DFT results

Within B2GP-PLYP-D3(BJ)//ωB97X-D3(BJ), electron-impact cracking of IrCl(PF3)2 gas to Ir(PF3)2⁺ + Cl + 2e⁻ (remark: not checked against measurements) is found to have a thermochemical reaction threshold ΔE(0 K) of 12.05 eV.

the dissociative attachment process e + MoF4 → F + MoF3⁻ in the gas phase was studied in ωB97M-V//ωB97X-D3(BJ) (remark: not checked against measurements; a ground state's spin is unsure), where its thermochemical reaction threshold ΔE(0 K) equals 3.30 eV.

Within B2GP-PLYP-D3(BJ)//ωB97X-D3(BJ), the gas-phase dissociative ionization e⁻ + VO(NH2) → V(NH2)⁺ + O + 2 e⁻ (remark: not checked against measurements) is found to have a thermochemical reaction threshold ΔE(0 K) of 12.96 eV.

the gas-phase dissociative electron attachment e⁻ + BiCl → Bi + Cl⁻ was studied in r2SCAN-D4//ωB97X-D3(BJ) (remark: not checked against measurements), where its thermochemical reaction threshold ΔE(0 K) equals -0.42 eV.

Within B2GP-PLYP-D3(BJ)//ωB97X-D3(BJ), the gas-phase dissociative electron attachment e⁻ + SnF4(OMe2) → SnF3(OMe2) + F⁻ (remark: not checked against measurements) is found to have a thermochemical reaction threshold ΔE(0 K) of 1.38 eV.

the gas-phase dissociative ionization e⁻ + AlCl2(NMe3) → AlCl(NMe3)⁺ + Cl + 2 e⁻ was studied in r2SCAN-D4//ωB97X-D3(BJ) (remark: not checked against measurements), where its thermochemical reaction threshold ΔE(0 K) equals 10.69 eV.

dissociative electron attachment to gas-phase RuH(PF3)4 forming PF3⁻ and RuH(PF3)3 was studied in PBE0-D3(BJ)//ωB97X-D3(BJ) (remark: not checked against measurements), where its thermochemical reaction threshold ΔE(0 K) equals 2.10 eV.

the reaction TeOBr(g) + e⁻ → TeBr⁺(g) + O⁻(g) + e⁻ was studied in ωB97M-V//ωB97X-D3(BJ) (remark: not checked against measurements), where its thermochemical reaction threshold ΔE(0 K) equals 10.64 eV.

the gas-phase dissociative electron attachment e⁻ + Al(OSiH3) → Al⁻ + SiH3O was studied in r2SCAN-D4//ωB97X-D3(BJ) (remark: not checked against measurements), where its thermochemical reaction threshold ΔE(0 K) equals 5.10 eV.

dissociative electron attachment to gas-phase Ti(CF3)Cl3 forming CF3⁻ and TiCl3 was studied in ωB97M-V//ωB97X-D3(BJ) (remark: not checked against measurements), where its thermochemical reaction threshold ΔE(0 K) equals 0.05 eV.

the gas-phase dissociative electron attachment e⁻ + 2-C4F8 → CF3CFCCF3 + F⁻ (parent molecule: (E)-octafluoro-2-butene) was studied in r2SCAN-D4//ωB97X-D3(BJ) (remark: not checked against measurements), where its thermochemical reaction threshold ΔE(0 K) equals 1.64 eV.

the reaction TiF2(NH3)(g) + e⁻ → TiF(NH3)⁺(g) + F⁻(g) + e⁻ was studied in ωB97M-V//ωB97X-D3(BJ) (remark: not checked against measurements), where its thermochemical reaction threshold ΔE(0 K) equals 9.00 eV.

the SnH3 + F⁺ + 2e⁻ channel in the electron ionization of gas-phase SnH3F was studied in B2GP-PLYP-D3(BJ)//ωB97X-D3(BJ) (remark: not checked against measurements), where its thermochemical reaction threshold ΔE(0 K) equals 22.37 eV.

Within r2SCAN-D4//ωB97X-D3(BJ), the capture of a free electron by vapor-phase Ga(SiH3)3 with dissociation to Ga(SiH3)2⁻ + SiH3 (remark: not checked against measurements) is found to have a thermochemical reaction threshold ΔE(0 K) of 0.83 eV.

the gas-phase dissociative ionization e⁻ + GaH2(OtBu) → GaH(OtBu)⁺ + H + 2 e⁻ was studied in r2SCAN-D4//ωB97X-D3(BJ) (remark: not checked against measurements), where its thermochemical reaction threshold ΔE(0 K) equals 9.97 eV.

the reaction Nb(O)H(g) + e⁻ → NbH⁺(g) + O⁻(g) + e⁻ was studied in CCSD(T)//ωB97X-D3(BJ) (remark: not checked against measurements; some of this molecule's thresholds have a large triples correction), where its thermochemical reaction threshold ΔE(0 K) equals 13.41 eV.

Within PBE0-D3(BJ)//ωB97X-D3(BJ), the dissociative attachment process e + GaCl(NH2)2 → Cl⁻ + Ga(NH2)2 in the gas phase (remark: not checked against measurements) is found to have a thermochemical reaction threshold ΔE(0 K) of 0.99 eV.

Within CCSD(T)//ωB97X-D3(BJ), the gas-phase ion-pair formation e⁻ + OsCp → Os⁺ + Cp⁻ + e⁻ (remark: not checked against measurements; some of this molecule's thresholds have a large triples correction; a structure keeps a stray imaginary mode) is found to have a thermochemical reaction threshold ΔE(0 K) of 9.93 eV.

electron-impact ion-pair formation from gas-phase SiCl3(OH) yielding SiCl3⁺ and OH⁻ was studied in r2SCAN-D4//ωB97X-D3(BJ) (remark: not checked against measurements), where its thermochemical reaction threshold ΔE(0 K) equals 11.63 eV.

Within ωB97M-V//ωB97X-D3(BJ), the gas-phase dissociative electron attachment e⁻ + CuCp(PMe3) → Cu(PMe3)⁻ (as loosely held pieces) + Cp (remark: not checked against measurements) is found to have a thermochemical reaction threshold ΔE(0 K) of 3.15 eV.

Within CCSD(T)//ωB97X-D3(BJ), the gas-phase ion-pair formation e⁻ + PtCl(CO)2 → PtCl(CO)⁻ + CO⁺ + e⁻ (remark: not checked against measurements) is found to have a thermochemical reaction threshold ΔE(0 K) of 11.22 eV.

the Sn(OH) + Cl⁺ + 2e⁻ channel in the electron ionization of gas-phase SnCl(OH) was studied in r2SCAN-D4//ωB97X-D3(BJ) (remark: not checked against measurements), where its thermochemical reaction threshold ΔE(0 K) equals 17.22 eV.

Within B2GP-PLYP-D3(BJ)//ωB97X-D3(BJ), the dissociative attachment process e + GeCl3(NC4H8) → Cl + GeCl2(NC4H8)⁻ in the gas phase (ligand: pyrrolidino) (remark: not checked against measurements) is found to have a thermochemical reaction threshold ΔE(0 K) of 0.78 eV.

Within B2GP-PLYP-D3(BJ)//ωB97X-D3(BJ), the gas-phase ion-pair formation e⁻ + Al(NEtMe)2 → Al(NEtMe)⁺ + NEtMe⁻ + e⁻ (remark: not checked against measurements) is found to have a thermochemical reaction threshold ΔE(0 K) of 9.15 eV.

the gas-phase ion-pair formation e⁻ + SO2F2 → SO2F⁺ + F⁻ + e⁻ was studied in B2GP-PLYP-D3(BJ)//ωB97X-D3(BJ) (remark: not checked against measurements), where its thermochemical reaction threshold ΔE(0 K) equals 11.65 eV.

the gas-phase dissociative electron attachment e⁻ + Me2NNH2 → CH3NNH2⁻ + CH3 (parent molecule: 1,1-dimethylhydrazine) was studied in ωB97M-V//ωB97X-D3(BJ) (remark: not checked against measurements), where its thermochemical reaction threshold ΔE(0 K) equals 2.84 eV.

Within PBE0-D3(BJ)//ωB97X-D3(BJ), the gas-phase dissociative electron attachment e⁻ + MoCp2H → MoCpH + Cp⁻ (remark: not checked against measurements; a ground state's spin is unsure) is found to have a thermochemical reaction threshold ΔE(0 K) of 3.16 eV.

dissociative ionization of gaseous RuF2(CO) to RuF2⁺ + CO + 2e⁻ by electron impact was studied in r2SCAN-D4//ωB97X-D3(BJ) (remark: not checked against measurements), where its thermochemical reaction threshold ΔE(0 K) equals 11.70 eV.

Within r2SCAN-D4//ωB97X-D3(BJ), the gas-phase dissociative ionization e⁻ + VO(OiPr)3 → V(OiPr)3⁺ + O + 2 e⁻ (remark: not checked against measurements) is found to have a thermochemical reaction threshold ΔE(0 K) of 12.70 eV.

Within CCSD(T)//ωB97X-D3(BJ), the gas-phase dissociative electron attachment e⁻ + Pt(CO)2(NH3) → Pt(CO)2⁻ + NH3 (remark: not checked against measurements) is found to have a thermochemical reaction threshold ΔE(0 K) of -0.46 eV.

Within r2SCAN-D4//ωB97X-D3(BJ), the dissociative attachment process e + InFI2 → I + InFI⁻ in the gas phase (remark: not checked against measurements) is found to have a thermochemical reaction threshold ΔE(0 K) of -0.61 eV.

the gas-phase dissociative ionization e⁻ + EtNH2 → CH3CHNH2⁺ + H + 2 e⁻ (parent molecule: ethylamine) was studied in CCSD(T)//ωB97X-D3(BJ), where its thermochemical reaction threshold ΔE(0 K) equals 9.57 eV.